Simulation summary

Within DFT-PBEsol, Al-site Ni at a CsCl-type NiAl asymmetrical GB (Σ75, (3 4̄ 0)/(2 1̄1 10), 52.2°) (antisites at 3.25 at./nm² in the lowest-energy distribution found) (remark: not checked against measurements; may depend on the cell's size) is found to have a per-antisite average segregation energy relative to a bulk NiAl substitutional site (negative values favour segregation) of -0.68 eV.